{"formula": "Re3B", "sg": "C2/m, No. 12", "xc": "DFT (PBEsol)", "calculated density [g/cc]": 19.31, "density of states at the Fermi level [per eV per atom]": 0.53, "experimental value": "Re3B (orthorhombic, Cmcm): density 19.36 g/cm³ (theoretical density)"}
{"formula": "Tl2SrXeS2", "sg": "R-3m, No. 166", "xc": "r2SCAN+rVV10", "calculated density [g/cc]": 5.52, "decomposition energy ΔE_d (compound minus competing phases) [meV atom⁻¹]": 28, "cohesive energy E_c [eV atom⁻¹]": 3.16}
{"formula": "K2Cu9S6", "sg": "Cm, No. 8", "xc": "DFT (r2SCAN)", "calculated density [g/cc]": 4.71, "decomposition energy ΔE_d (compound minus competing phases) [meV atom⁻¹]": 45, "cohesive energy E_c [eV atom⁻¹]": 3.66, "density of states at the Fermi level [per eV per atom]": 0.20}
{"formula": "NbWO5Br", "sg": "P21, No. 4", "xc": "DFT (r2SCAN)", "calculated density [g/cc]": 5.35, "decomposition energy ΔE_d (compound minus competing phases) [meV atom⁻¹]": 9, "cohesive energy E_c [eV atom⁻¹]": 6.07}